{"compound": "Ti₂Si₅C₇", "space_group": "R3m", "system": "(0001) plane strained biaxially by -0.75%", "method": "GGA-PBEsol", "harmonic average of the effective mass of holes over crystal directions [m₀]": 0.880, "elastic strain energy [meV/atom]": 1.903, "mean biaxial stress (tension positive) [GPa]": -3.638}
{"compound": "Ni2Ti3Cu3Al2", "space_group": "Pm", "method": "EAM (force field)", "K0 [GPa]": 88}
{"compound": "Pd4NiAgIn6", "space_group": "I4/mmm", "method": "r2SCAN+rVV10", "electronic density of states near the Fermi level (within about 0.4 eV) [states/eV per atom]": 0.285}
{"compound": "Zr2SSe3", "space_group": "Pmm2", "method": "rev-vdW-DF2", "electronic density of states near the Fermi level (within about 0.4 eV) [states/eV per atom]": 0.423}
{"compound": "BaSr₂SnO", "space_group": "P4/mmm", "method": "MACE-MPA-0+D3(BJ) (machine-learned potential)", "remark": "without LO-TO splitting", "highest-frequency Γ mode without LO–TO splitting [cm^-1]": 208}
{"compound": "KIBr₂", "space_group": "R3̄m", "method": "HSE", "E_form [eV atom⁻¹]": -1.1}
{"compound": "C₄H₃N₃", "space_group": "Pc", "method": "r2SCAN+D3(BJ)", "remark": "doubtful", "electron effective mass [m₀]": 3.42}
{"compound": "Cd₄Sb₂S", "space_group": "I4/mmm", "method": "HSE", "volume per atom [Å³ per atom]": 28}